DFT results

formula	symmetry	functional	formation energy per atom [eV atom⁻¹]
Al2Ga2SnAs2Se	#5	HSE06 hybrid DFT	-0.40